Calculated properties

Within HSE06 hybrid DFT, the H-decorated V_N near the interface between SiO2 and the polar GaN surfaces (3.9 Å into the GaN from interface 1, the Ga face, (0001), of GaN against SiO2) (remark: one site in one model; not checked against measurements) is found to have a binding energy of H (positive for bound) referenced to the H interstitial 4.8 Å deep in GaN, EF at the conduction-band minimum of GaN of 1.64 eV.